r2SCAN+D3(BJ) run on C₆H₁₄P₄O₄Te₂ in P1̄, +2.4% isotropic strain within the (001) plane finished: calculated energy band gap = 0.7 eV
HSE06 run on Cu₂In₃Au₂ in C2/m finished: calculated energy band gap = 0.0 eV
B3PW91 run on In3GaGe4O14 in R-3m finished: calculated energy band gap = 3.3 eV
HSE06 run on Li3SeH in Pm-3m, +1% biaxial strain in the (111) plane finished: calculated energy band gap = 4.4 eV
r2SCAN run on Ag₄CuAuNb₂Te₈ in I4̄m2, P = 3 GPa finished: calculated energy band gap = 1.1 eV
PBEsol run on ScHf2TiC4 in P2/m finished: calculated energy band gap = 0.0 eV
HSE12s run on FeB in P-6m2, +1.5% uniaxial strain along [1-100], other dimensions held finished: calculated energy band gap = 0.0 eV [experiment: unstrained FeB (Pnma): band gap 0 eV (a metal, no gap)]
HSEsol run on SbAlPAs in R3m finished: calculated energy band gap = 0.0 eV